Simulation summary

amorphous hafnium zirconium oxide (Hf<sub>0.82</sub>Zr<sub>0.18</sub>O<sub>2</sub>) was studied in r2SCAN+rVV10 (remark: a learned potential made the glass), where its harmonic heat capacity (500 K) equals 0.343 J/(g K) and its harmonic heat capacity (600 K) equals 0.355 J/(g K).
Within r2SCAN+rVV10, amorphous Si75Y25 oxynitride with 40% N (remark: a learned potential made the glass) is found to have a harmonic heat capacity (500 K) of 0.767 J/(g K) and a harmonic heat capacity (600 K) of 0.814 J/(g K).
Within r2SCAN+rVV10, amorphous As<sub>0.38</sub>Ge<sub>0.31</sub>Se<sub>0.31</sub> (remark: a learned potential made the glass) is found to have a harmonic heat capacity (100 K) of 0.220 J/(g K), a harmonic heat capacity (150 K) of 0.269 J/(g K), a harmonic heat capacity (200 K) of 0.292 J/(g K), a harmonic heat capacity (250 K) of 0.305 J/(g K), a harmonic heat capacity (300 K) of 0.312 J/(g K) and a harmonic heat capacity (400 K) of 0.320 J/(g K).
amorphous silicon zirconium oxynitride (Si<sub>0.75</sub>Zr<sub>0.25</sub>O<sub>0.58</sub>N<sub>0.947</sub>) was studied in r2SCAN+rVV10 (remark: a learned potential made the glass), where its harmonic heat capacity (500 K) equals 0.759 J/(g K) and its harmonic heat capacity (600 K) equals 0.807 J/(g K).
Within r2SCAN+rVV10, amorphous Al<sub>0.62</sub>Hf<sub>0.24</sub>Mg<sub>0.14</sub>O<sub>1.55</sub> (remark: a learned potential made the glass) is found to have a harmonic heat capacity (500 K) of 0.619 J/(g K) and a harmonic heat capacity (600 K) of 0.648 J/(g K).
amorphous Sn<sub>0.55</sub>In<sub>0.39</sub>W<sub>0.06</sub>O<sub>1.86</sub> was studied in r2SCAN+rVV10 (remark: a learned potential made the glass), where its harmonic heat capacity (100 K) equals 0.158 J/(g K), its harmonic heat capacity (150 K) equals 0.232 J/(g K), its harmonic heat capacity (200 K) equals 0.289 J/(g K), its harmonic heat capacity (250 K) equals 0.331 J/(g K), its harmonic heat capacity (300 K) equals 0.362 J/(g K) and its harmonic heat capacity (400 K) equals 0.402 J/(g K).
Within r2SCAN+rVV10, amorphous Se<sub>0.51</sub>As<sub>0.34</sub>Ge<sub>0.15</sub> (remark: a learned potential made the glass) is found to have a harmonic heat capacity (500 K) of 0.319 J/(g K) and a harmonic heat capacity (600 K) of 0.321 J/(g K).
amorphous Ta43Zr38Ti19 oxide was studied in r2SCAN+rVV10 (remark: a learned potential made the glass), where its harmonic heat capacity (500 K) equals 0.451 J/(g K) and its harmonic heat capacity (600 K) equals 0.467 J/(g K).